{"formula": "Co₃Ir₂Zn₂Ga₄", "sg": "P-3m1, #164", "case": "(0001) surface, spin-unpolarized", "xc": "DFT-PBEsol", "work function [eV]": 4.44}
{"formula": "AgPd₇O₁₂", "sg": "P2/m, #10", "case": "(10-1) surface", "xc": "r2SCAN+U", "work function [eV]": 6.01}
{"formula": "Nb₆As₅S₄", "sg": "P-62m, #189", "case": "(0001) surface", "xc": "DFT-r2SCAN", "work function [eV]": 5.64}
{"formula": "hexagonal Co₂Ge", "case": "(0001) surface", "xc": "DFT-r2SCAN", "work function [eV]": 4.35}
{"formula": "Ca₃LaO₄", "sg": "Pm-3m, #221", "case": "(211) surface", "xc": "DFT-r2SCAN", "work function [eV]": 2.86}
{"formula": "TiW₃", "sg": "Fm-3m, #225", "case": "(331) surface", "xc": "DFT-r2SCAN", "work function [eV]": 4.36}
{"formula": "L21 Co₂NbAl", "case": "(211) surface", "xc": "DFT-r2SCAN", "work function [eV]": 3.91}
{"formula": "NaPtGa₂", "sg": "Pnma, #62", "case": "(101) surface", "xc": "r2SCAN+rVV10", "work function [eV]": 2.47}
{"formula": "MgZr₃C₂N₂", "sg": "R-3m, #166", "case": "(01-18) surface", "xc": "DFT-r2SCAN", "work function [eV]": 3.56}
{"formula": "LiAuAl₂", "sg": "Fm-3m, #225", "case": "(210) surface", "xc": "DFT-r2SCAN", "work function [eV]": 3.62}
{"formula": "Zr₂AuN", "sg": "Cmcm, #63", "case": "(130) surface", "xc": "DFT-r2SCAN", "work function [eV]": 3.47}
{"formula": "Zr₃CuBe₅", "sg": "P-62m, #189", "case": "(30-32) surface", "xc": "DFT-r2SCAN", "work function [eV]": 3.71}
{"formula": "Zr3Re5Os", "sg": "R-3", "case": "(11-20) surface", "xc": "DFT-r2SCAN", "work function [eV]": 3.88}
{"formula": "W₂Co₃Si", "sg": "P6₃/mmc, #194", "case": "(11-22) surface, spin-unpolarized", "xc": "DFT-PBEsol", "work function [eV]": 4.71}
{"formula": "TaGe2", "sg": "P6222", "case": "(10-10) surface", "xc": "DFT-r2SCAN", "work function [eV]": 4.27}
{"formula": "ZrCu₂As₂", "sg": "P-3m1, #164", "case": "(01-13) surface", "xc": "DFT-r2SCAN", "work function [eV]": 4.52}
{"formula": "tetragonal Ni₃P", "case": "(130) surface, spin-unpolarized", "xc": "DFT-r2SCAN", "work function [eV]": 4.75}
{"formula": "Rh₁₅Pt₈Sn₅", "sg": "R-3m, #166", "case": "(0001) surface", "xc": "DFT-r2SCAN", "work function [eV]": 4.99}
{"formula": "LiPd2Al", "sg": "I4/mmm", "case": "(112) surface", "xc": "r2SCAN+rVV10", "work function [eV]": 4.22}
{"formula": "CaGaN", "sg": "P4/nmm, #129", "case": "(110) surface", "xc": "DFT-r2SCAN", "work function [eV]": 3.35}
{"formula": "ThPt₃", "sg": "Pm-3m, #221", "case": "(211) surface", "xc": "DFT-r2SCAN", "work function [eV]": 4.06}
{"formula": "YPt₂B", "sg": "P6₂22, #180", "case": "(10-11) surface", "xc": "DFT-r2SCAN", "work function [eV]": 3.11}
{"formula": "Pt₃Bi₂Sb", "sg": "Cmcm, #63", "case": "(130) surface", "xc": "DFT-PBEsol", "work function [eV]": 4.28}
{"formula": "Ce2TaC2", "sg": "Immm", "case": "(012) surface", "xc": "DFT-r2SCAN", "work function [eV]": 2.72}
{"formula": "HfTi2C2", "sg": "R-3m", "case": "(01-18) surface", "xc": "DFT-r2SCAN", "work function [eV]": 3.51}
{"formula": "pyrochlore Sm₂Ge₂O₇", "case": "(411) surface", "xc": "DFT-r2SCAN", "work function [eV]": 5.82}
{"formula": "FeRuIrGe", "sg": "P21/m", "case": "(210) surface", "xc": "DFT-r2SCAN", "work function [eV]": 4.92}
{"formula": "LaNiPdP2", "sg": "P4/nmm", "case": "(100) surface, no spin", "xc": "DFT-r2SCAN", "work function [eV]": 3.92}
{"formula": "NiRh₂", "sg": "Immm, #71", "case": "(013) surface", "xc": "DFT-r2SCAN", "work function [eV]": 5.00}
{"formula": "Pt₃Rh₆Se₁₆", "sg": "P-1, #2", "case": "(001) surface", "xc": "r2SCAN+rVV10", "work function [eV]": 5.45}
{"formula": "Fe₂MnSi", "sg": "P4₂/mmc, #131", "case": "(001) surface", "xc": "DFT-r2SCAN", "work function [eV]": 3.63}
{"formula": "HoErB8", "sg": "Cmmm", "case": "(201) surface", "xc": "r2SCAN+rVV10", "work function [eV]": 3.35}